| compound | space group | system | functional | C44 [GPa] | VRH Poisson's ratio | vL (polycrystal) [km s⁻¹] | shear sound speed (polycrystalline) [km s⁻¹] | θD from the mean sound velocity [K] |
|---|---|---|---|---|---|---|---|---|
| SrNa₂SeS | P3̄m1, trigonal | 2/2 superlattice | PET-OMat-S (machine-learned potential) | 23.57 | 0.247 | 4.439 | 2.574 | 284.6 |